Calculations on neutral Al on the In site (5-fold site) in ordered In1.5Al0.5O3 [P-6m2, #187] (30-atom cell, from the pure elements) with HSE06 (remark: doubtful: it includes the strain energy of another functional's geometry) yield an energy of formation of -4.57 eV.
With r²SCAN+D3(BJ)+SOC, we obtain for neutral Y on the Ir site in SrYIr4 [F-43m, #216] (24-atom cell, from the pure elements) an energy of formation of 1.39 eV.
With HSE06, we obtain for a neutral Se monovacancy (site 1 of 2) in ordered CdS0.5Se0.5 [I212121, #24] (32-atom cell, from the pure elements) an energy of formation of 3.02 eV.
Calculations on a neutral H interstitial in TaNb2P3 [Cm] (48-atom cell, from the pure elements) with N12 (remark: doubtful: it includes the strain energy of another functional's geometry) yield an energy of formation of -0.08 eV.
Calculations on a neutral Al monovacancy (next to 2 As and 2 P) in Ga2AlP2As [Pmm2, #25] (24-atom cell, from the pure elements) with r2SCAN yield an energy of formation of 4.68 eV.
Calculations on a neutral B monovacancy in LaFeCoB2 [I-4m2, #119] (25-atom cell, from the pure elements) with r2SCAN yield an energy of formation of 2.39 eV.
Calculations on a neutral As monovacancy (site 1 of 2) in La5YAs6 [C2/m, #12] (36-atom cell, from the pure elements) with r²SCAN+SOC (remark: doubtful: it includes the strain energy of another functional's geometry) yield an energy of formation of 3.75 eV.
With HSE06, we obtain for a neutral Pd monovacancy (next to 4 Fe and 8 Pd) in WFePd6 [P4/mmm, #123] (32-atom cell, from the pure elements) (remark: doubtful: it includes the strain energy of another functional's geometry) an energy of formation of 0.07 eV.
Calculations on neutral Cu on the In site in NbCuIn2 [P4/mmm, #123] (32-atom cell, from the pure elements) with PET-MAD-S 1.6 (machine-learned potential) yield an energy of formation of 0.53 eV.
With SG4, we obtain for a neutral Sc vacancy (next to 5 Hf, 2 Sc and 5 Zr) in Sc3Hf4Zr4 [P-1] (44-atom cell, from the pure elements) (remark: doubtful: it includes the strain energy of another functional's geometry) an energy of formation of 2.29 eV.
Calculations on neutral Cd on the Au site in CsAuCdSe2 [C2/m, #12] (30-atom cell, from the pure elements) with r2SCAN yield an energy of formation of 0.86 eV.
Calculations on a neutral Pb monovacancy (site 4 of 4) in Pb4SnSeTe4 [I4mm, #107] (30-atom cell, from the pure elements) with PBEsol yield an energy of formation of 1.83 eV.